Formula & Space group & Functional & Monolayer ionization potential [eV] & Vacuum-level shift from one side of a freestanding layer to the other [eV] & Calculated band gap shift of the free-standing single layer relative to the bulk [eV] & Total magnetic moment per area of an isolated single layer [μB per nm²] & E$_{exfol}$ [meV Å⁻²] \\
\hline
CoTe2 & P-3m1 & r2SCAN+rVV10 & 5.21 & 0.00 & 0.00 & 0 & 38.8 \\